[DFT (PBE)] CsFeS2 (Immm): largest atomic moment = 2.69 μB, magnetisation = 0.00 T, lead of parallel spins over the best other order = -390 meV per magnetic atom